Ru2PtPdNi4 [Pmm2, No. 25]
functional: optB88-vdW+SOC
density of states within about 0.2 eV of the Fermi level: 1.698 states/eV per atom

Ba2ScAuSe6 [Fm-3m]
functional: LDA
density of states within about 0.2 eV of the Fermi level: 0.644 states/eV per atom

Pd7In [I4/mmm, No. 139], under 7.5 GPa pressure
functional: SCAN
density of states within about 0.2 eV of the Fermi level: 1.142 states/eV per atom

AuF3 [C2/m, No. 12], constrained to the CuF3 lattice
functional: r2SCAN+D3(BJ)
remark: doubtful: a missing or small moment may come from starting with too little spin, or none
density of states within about 0.2 eV of the Fermi level: 0.332 states/eV per atom

Ta5Nb [P-3m1, No. 164]
functional: LDA
remark: doubtful
density of states within about 0.2 eV of the Fermi level: 1.314 states/eV per atom

Fe3Ni [P2/m, No. 10]
functional: WC
density of states within about 0.2 eV of the Fermi level: 1.102 states/eV per atom
mean Fermi velocity: 2.606 10⁵ m/s
spin polarisation near the Fermi level: -28.20 %
largest spin moment on one atom: 2.413 μB

RhNiCu3Al5 [P4mm, No. 99], -1% (100) biaxial strain
functional: PBEsol
density of states within about 0.2 eV of the Fermi level: 0.300 states/eV per atom
energy relative to the unstrained cell: 1.155 meV/atom
mean in-plane stress, positive in tension: -1.487 GPa

PuS [Pm-3m]
functional: PBEsol+SOC
density of states within about 0.2 eV of the Fermi level: 1.735 states/eV per atom
largest spin moment on one atom: 5.180 μB
largest orbital moment on one atom, in size: 2.138 μB